Computed values

We ran rev-vdW-DF2 on the reaction Al(N(CH3)2)F* → Al(N(CH3)2)* + F* on Al-terminated γ-TiAl(110) (remark: this method missed its lab check) and found that its barrier height from the adsorbed reactant to the transition state is 0.94 eV.
When a surface Ti atom (bonded to 3 O, and to O of the adsorbate; 0.7 Å above the adsorbate-free surface's top heavy atom) beside reacted N2O (split into N2 (with no bond to the surface) and O (on Ti)) on O-terminated TiN(111) (1 ML of O on the sites of the next N layer, with H on one third of the O atoms) (θ = 1.08 nm⁻²) is calculated with r2SCAN+rVV10 (remark: an idealized termination; other products may be lower), the bond distance R(Ti–O) is 1.93 angstrom and the Ti(surface)-O(adsorbate) bond distance is 1.63 angstrom.
We ran DFT-PBEsol on the gold interstitial in 3C-silicon carbide (charge state +1) (remark: from a small supercell, whose images affect the defect strongly) and found that its nearest-neighbor Au–C distance (2 C atoms) is 2.04 angstrom, its k_stretch(Au–C) for the 2 nearest C atoms is 14.1 eV/Å², its dNN(Au–Si) is 2.26 angstrom, its Au–Si stretching force constant for the nearest Si atom is 12.2 eV/Å², its d(Au–C) for the 3rd–4th nearest C atoms is 2.38 angstrom and its k_stretch(Au–C) for the 3rd–4th nearest C is 2.7 eV/Å².
When diffusion of the interstitial H along the (112)[1-10] symmetric tilt grain boundary in C11b WSi2 is calculated with DFT-PBEsol (remark: not checked against measurements), the migration activation energy Ea,m parallel to [1-10] is 0.84 eV, the migration activation energy Ea,m parallel to [11-1] is 1.28 eV, the lowest-direction migration energy relative to bulk is 0.46 eV and the migration barrier in the easiest direction minus the bulk's, plus the segregation energy is -0.64 eV.
We ran transition-state theory on rev-vdW-DF2//r2SCAN+rVV10 on the reaction O-H* + RuCpEt(CO)2 → O-Ru(C5H5)(CO)2* + C2H6 (RuCpEt(CO)2 = dicarbonyl(cyclopentadienyl)(ethyl)ruthenium) on Cu2O(100) with 5.6 bridging OH/nm² (model of native copper oxide) (1.43 nm² periodic slab, gas held at 10 Pa) (remark: this method missed its lab check on sticking probabilities; with estimated vibrations) and found that its base-10 logarithm of the unimolecular rate constant from the adsorbed state in s⁻¹ at 250 °C is -3.4.
We ran ωB97X-D3(BJ) on gaseous FSO3H (name: fluorosulfonic acid) and found that its Hirshfeld atomic charge of F is -0.07 e, its Hirshfeld atomic charge of S is 0.59 e, its net charge on the OH group from Hirshfeld population analysis is 0.05 e and its Hirshfeld charge on each O atom that bears no H is -0.29 e.
When the band of the antisymmetric N-H stretch of weakly hydrogen-bonded NH2 bonded to Si (4 modes per cell) at the reacting site before the step N-MoF5* + NH3 → N-MoF4(NH2)* + HF (earlier: MoF6 binds at N-H and loses F as HF; one surface proton had also moved) on β-Si3N4(0001) with 6.0 NH2 and 6.0 NH per nm² (1.5 nm² cell) is calculated with r2SCAN+rVV10, the mean internuclear distance r of the bonds taking part in the stretch is 1.010 angstrom, the longitudinal Cartesian force constant between the bonded atoms is 42.4 eV/Å² and the hydrogen-bond length from H to F or N is 2.34 Å.
We ran r2SCAN-D4//PBE0-D3(BJ) on the gas-phase reaction BH2(OiPr) → BH + iPrOH (remark: not checked against measurements; the saddle lies below the separated products) and found that its ΔH^‡(298 K), single step is 447.9 kJ/mol.
When vanadium (V, which isn't a vacancy) on Si's site in α-quartz SiO2 in P3221 (net spin 1 μB at charge 0 and 2 μB at charge -1) is calculated with HISS (remark: this method missed its lab check), the (0/-1) charge transition level above the VBM is 5.24 eV and the (0/-1) charge transition level below the CBM is 3.73 eV.
When c-C5H5(a) → c-[CCHCHCHCH](a) + H(a) on Mo(110) is calculated with rev-vdW-DF2, the C–H distance in the transition state, breaking bond is 1.51 angstrom, the magnitude of the imaginary vibrational wavenumber at the saddle point, slab kept rigid is 1122 cm^-1, the net adsorbate charge at the transition state from Bader analysis is -0.95 e and the ZPE difference between transition state and initial state is -0.14 eV.
When the reaction RhCl(PF3)2* + Si* → Rh(PF3)2* + SiCl* on Rh(111) is calculated with rev-vdW-DF2 (remark: this method missed its lab check; the saddle is only one stage's, and another may be higher; DFT didn't follow the whole path), the activation energy relative to the separately adsorbed reactants is 0.27 eV.
When a Zn atom (with a share of the trapped electrons; neighbours O at 1.94, 1.99 and 1.99 Å; nearest metal In at 2.53 Å; 4.38 Å from the defect) at interstitial H (charge -1; as a hydroxyl; nearest metals Zn at 2.6 Å, Zn at 2.6 Å, Ga at 2.6 Å, Ga at 2.6 Å and In at 2.9 Å) in non-crystalline In–Ga–Zn oxide with [In]:[Ga]:[Zn] = 1:1:2 is calculated with LAK on r2SCAN geometries (remark: such values missed their lab check; a learned potential made the glass; metals trap two of the electrons, and in HSE06 such forms are almost never as stable as charge +1; includes a lasting rearrangement of the glass), the electric quadrupole interaction constant C_Q(⁶⁷Zn) is 25.6 MHz and the EFG asymmetry parameter η is 0.49.
We ran HSE06 (relaxed in HSE06) on fluorine substituting for oxygen in amorphous indium gallium zinc oxide (In:Ga:Zn = 3:1:2) (O site, d(Zn–O) = 1.93, 1.94 Å and d(In–O) = 2.05 Å in the defect-free cell) (remark: a learned potential made the glass; not checked against measurements; one site in one model) and found that its (+1/-1) charge transition level below the CBM is -0.88 eV.
We ran DFT-PBEsol on S substituting for Co at the Σ3 (112)[1-10] symmetric tilt grain boundary in fluorite CoSi2 (solute concentration per unit boundary area: 0.96 nm⁻²) (remark: not checked against measurements) and found that its segregation energy relative to the equivalent site in bulk CoSi2 (negative if bound), most stable site is -0.61 eV.
When the step in which adsorbed AlCl2 and adsorbed CuI react to give adsorbed AlCl2I and adsorbed Cu on Al-terminated θ-CuAl2(001) is calculated with rev-vdW-DF2 (remark: this method missed its lab check; the saddle is only one stage's, and another may be higher; DFT didn't follow the whole path), the activation energy relative to the separately adsorbed reactants is 0.56 eV.
When HF on AlN(10-10) with every surface Al bonded to one F and every surface N bonded to one H (adsorbed as the whole molecule, 1.08 per square nanometre) is calculated with ωB97M-V//r2SCAN+rVV10 (remark: not checked against measurements), the adsorption energy E_ads (negative = exothermic) is -0.50 eV.
When F⁻ attack on a SiF3-OSiF3 cluster representing SiO2 with Si–O bond rupture in aqueous medium (extra explicit waters: 3, etchant: 1 M, mechanism: associative) is calculated with ωB97M-V/SMD//B3LYP-D4 (remark: this method missed its lab check), the Gibbs free energy of the first intermediate (adduct) relative to the separated reactants at 25 °C is -52.0 kJ/mol, the G(TS2) − ΣG(isolated reactants) for the Si–O bond-forming step at 25 °C is -39.7 kJ/mol, the second-intermediate free energy referenced to the free reactants (adduct, 25 °C) is -64.4 kJ/mol, the Gibbs free energy of the third transition state (Si–O cleavage with 3 H transfers) relative to the separated reactants at 25 °C is -23.3 kJ/mol and the ΔGPC relative to isolated reactants (T = 25 °C) is -49.8 kJ/mol.
We ran LAK on r2SCAN geometries on an In atom (neighbours O at 2.07, 2.09, 2.11, 2.13 and 2.36 Å; nearest metal In at 3.26 Å; 1.96 Å from the defect) at an O vacancy holding one H (charge 0; as H on metal; the missing O was bonded to 4 In; nearest metals In at 1.9 Å, In at 2.0 Å, In at 2.4 Å, In at 3.8 Å and In at 3.8 Å) in amorphous ternary oxide containing indium and gallium in a mole ratio of 3 to 1 (remark: not checked against measurements; a learned potential made the glass; it may ionize in a larger cell; the isotropic part lacks core polarization; this form is never the stable one in HSE06) and found that its isotropic ¹¹⁵In HFCC is 405 MHz, its smallest-magnitude eigenvalue of the In-115 hyperfine matrix is 383 MHz, its intermediate-magnitude principal value of the ¹¹⁵In hyperfine tensor is 387 MHz and its ¹¹⁵In hyperfine coupling tensor principal component (largest in magnitude) is 445 MHz.
When ZrO2 with the monoclinic P21/c structure and 6.25% cationic substitution by Si (lattice-matched to the polar phase's (001) plane under 0% biaxial strain, own minimum-energy orientation, cation disorder from a single Zr30Si2O64 SQS) is calculated with DFT-r2SCAN (remark: not checked against measurements), the computed band-gap energy (counting any defect levels) is 4.29 eV.
We ran ωB97M-V/SMD//B3LYP-D4 with 12 explicit outer waters plus a DLPNO-CCSD(T) correction found without them on the conversion of [As(OH)3] to [As(H3SiO4)(OH)2] in water with uptake of H4SiO4 and release of H2O (ligand, in any protonation state: silicate) (remark: not checked against measurements, and ωB97M-V/SMD's mean absolute error on binding constants is 1.8 log units; a structure keeps a stray imaginary mode) and found that its decadic logarithm of Keq at 25 °C is 0.9.
When a single He atom interacting with a perfect free-standing monolayer of 1H-WSe2 is calculated with transition-state theory on r2SCAN+rVV10 (remark: not checked against measurements; the top may be in a higher spin state; rough, by a factor of ten or more; no tunnelling), the decadic logarithm of the sheet penetration rate (s⁻¹ per opening, from free gas at 1 bar, 25 °C) is -79.8, the per-pore permeation prefactor as log₁₀(A/s⁻¹), from the free gas at 25 °C and 1 bar is 5.7, the decadic logarithm of the sheet penetration rate (s⁻¹ per opening, from free gas at 1 bar, 400 °C) is -31.7 and the per-pore permeation prefactor as log₁₀(A/s⁻¹), from the free gas at 400 °C and 1 bar is 6.2.
We ran DFT-r2SCAN on an O atom (bonded to 2 In, 1 Ga and 1 Zn at 1.82 to 2.26 Å) in non-crystalline In–Ga–Zn oxide with [In]:[Ga]:[Zn] = 2:1:1 (non-defective cell, melt-quench realization 4) (remark: such values missed their lab check; a learned potential made the glass) and found that its C_Q (e²qQ/h) of ¹⁷O is 4.52 MHz and its EFG asymmetry parameter η is 0.36.
We ran PBE0-D3(BJ)//ωB97X-D3(BJ) on the Sb(CF3)⁺ + CF3 + 2e⁻ channel in electron ionization of gas-phase Sb(CF3)2 (remark: not checked against measurements) and found that its thermodynamic threshold energy at 0 K is 11.14 eV.
We ran DD-r2SCAN on phosphorus at the silicon position in hafnium silicate (HfSiO4) in #141 (N↑ − N↓ equivalent to 0 μB at q = -1 and 1 μB at q = -2) (remark: it has rearranged away from the named sites; one charge is never the lowest (negative U)) and found that its mass-weighted structural difference ΔQ = (Σ mi ΔR_i²)^½ between charge states -1 and -2 is 3.83 amu^½ Å and its largest atomic displacement between the -1 and -2 charge states is 0.45 angstrom.
We ran r2SCAN-D4//ωB97X-D3(BJ) on the gas-phase ion-pair formation e⁻ + GeH2(CF3) → GeH2⁺ (as loosely held pieces) + CF3⁻ + e⁻ (remark: not checked against measurements) and found that its thermodynamic threshold energy at 0 K is 9.52 eV.
When wurtzite AlN doped with 33.3% In on the cation sites ((0001)-oriented film at +3% biaxial strain, single Al32In16N48 special quasirandom structure) is calculated with DFT (LDA) (remark: the same calculation in r2SCAN+rVV10 missed its lab check), the electronic dielectric constant in the basal plane is 5.50 and the high-frequency relative permittivity ε∞ along c is 5.69.
We ran DFT-HSE06 on Te on O's site in monoclinic HfO2 in P21/c (on the O site with 4 Hf neighbours at a mean 2.20 Å, net spin 1 μB at charge +3 and 0 μB at charge +2, in a metastable form at charge +2) (remark: it has rearranged away from the named sites; one charge is never the lowest (negative U); the host also self-traps holes; such values missed their lab check) and found that its FWHM at 0 K of the luminescence from hole capture by a centre of charge +2 is 0.48 eV.
We ran ωB97X-D3(BJ) on gaseous Mo(NCMe)2⁺ (sextet, cation of: bis(acetonitrile)molybdenum) and found that its distance between the central Mo atom and a coordinating N atom is 2.151 angstrom and its ∠N–Mo–N is 180 °.
When an O atom (neighbours Zn at 1.93 Å (which has 4 O), Zn at 2.04 Å (4 O), Zn at 2.10 Å (3 O), In at 2.14 Å (5 O); 2.95 Å from the defect) at an O vacancy holding two H (charge 0; as two H on metals; the missing O was bonded to 3 Zn; nearest metals Zn at 1.6 Å, Zn at 2.1 Å, Zn at 2.3 Å, Zn at 3.1 Å and In at 3.7 Å) in amorphous InGaZnO4 generated with a cooling rate of 270 K/ps is calculated with r2SCAN ΔSCF (remark: not checked against measurements; a learned potential made the glass), the O 1s BE shift vs. mean O BE of the defect-free film is 0.56 eV.
When the gas-phase dissociation CH2FCN⁻ (much stretched) → CH2FC⁻ (as loosely held pieces) + N (parent molecule: fluoroacetonitrile) is calculated with ωB97M-V//ωB97X-D3(BJ) (remark: not checked against measurements), the dissociation energy at 0 K is 4.45 eV.
We ran DFT-HSE06 on interstitial-type O defect near the boundary of non-crystalline SiO2 on non-crystalline InGaZnO4 (3.0 Å into the amorphous InGaZnO4 from interface 2, bonded to 1 In + 1 O at charge +1, bonded to 3 In at charge -2, Fermi level at the VBM of amorphous InGaZnO4, against O2 molecules) (remark: one site in one model; not checked against measurements) and found that its E_form(q = -1) is 3.65 eV.
When the gas-phase dissociative electron attachment e⁻ + AlH2(OEt) → AlH2 + OEt⁻ is calculated with PBE0-D3(BJ)//ωB97X-D3(BJ) (remark: not checked against measurements), the thermodynamic threshold energy at 0 K is 3.16 eV.